Simulation summary

Formula  Case  Method  Remark  Potential energy (relative to the slab at rest and the projectile far away) [eV]
amorphous SiO₂ with 2.1 OSiMe3 and 2.1 OH groups per nm²  one impact of a neutral 25 eV Ar atom, normal incidence, impact parameter 1.65 Å to H (1.5 Å above the top) and 0.92 Å to O (1.2 Å below the top), slab at 0 K, at the instant of peak force on the projectile  HSE06 on r2SCAN geometries  not checked against measurements; one trajectory, not a mean; a learned potential made the glass  6.96
fluorinated monoclinic HfO₂(1̄11) at a coverage of 18.3 F nm⁻²  one impact of a neutral 25 eV Kr atom, normal incidence, impact parameter 1.14 Å to F (1.0 Å above the top) and 1.30 Å to Hf (0.5 Å below the top), slab at 0 K, at the instant of peak force on the projectile  r2SCAN+rVV10 on r2SCAN geometries  not checked against measurements; one trajectory, not a mean  11.52
bare TiN(100) slab  one impact of a neutral 35 eV Ar atom, incident along the normal, aimed at a point 0.1 Å from the highest Ti atom, on a line that passes 0.10 Å from Ti 0.2 Å below the top and 0.10 Å from N 2.2 Å below the top, slab at 0 K, at the moment of the greatest force on the projectile  r2SCAN+rVV10 on r2SCAN geometries  not checked against measurements; one trajectory, not a mean  21.29
surface obtained by adding 10.2 Cl atoms per nm² to pristine Si(100) with tilted dimers in p(2×2) order  one impact of a neutral 5 eV H atom, 0° incidence (along the normal), aimed 0.1 Å from the top Si atom, passing an Cl 1.0 Å above the top at 1.85 Å and an Si at the top at 0.10 Å, slab temperature 0 K, at the time the force on the projectile peaks  PBEsol on r2SCAN geometries  not checked against measurements; one trajectory, not a mean  4.57